Formula	Symmetry	Method	Remark	E_form [eV atom⁻¹]
HfO6V2	C222	rev-vdW-DF2	doubtful: it includes the strain energy of another functional's geometry	-2.72
SSe4SnZn4	C2/m	optB88-vdW	-	-0.50
NbO4Y	I-4m2	GGA-PBEsol	-	-3.18
HfPtSe4	C2/m	r2SCAN+rVV10	-	-0.91